Computed values

* Au2 Cu1 Ga3 Sn3 Zr3 (P-1), ε_biax = -3% in the (010) plane: HSE06 theoretical electronic band gap 0.00 eV
* Al8 As3 P4 Sb1 (P3m1), [11-20] axis strained uniaxially by -1.5%: r²SCAN (remark: without LO-TO splitting) highest-frequency Γ mode without LO–TO splitting 468 1/cm